When CsIBr6 (space group P-1, No. 2) (initially P-1) is calculated with DD-r2SCANH, the calculated band gap is 3.4 eV.
When Sr2Cu2Al (space group R-3m, No. 166) (ε_biax = +2.4% in the (0001) plane, all other strains zero) is calculated with PET-OMat-S (machine-learned potential), the energy relative to the unstrained cell is 10.44 meV/atom and the mean in-plane stress, positive in tension is 2.187 GPa.
We ran r²SCAN on TaMoRuCo4Rh (space group Amm2) (+3% uniaxial strain along [100]) and found that its longest distance from Mo to its first shell of neighbours is 2.668 Å and its mean transverse strain is -0.687 %.
When Cu2InMnSe4 (space group I-42m, No. 121) is calculated with MACE-MPA-0 (machine-learned potential) (remark: without LO-TO splitting), the top optical phonon is 215 cm-1.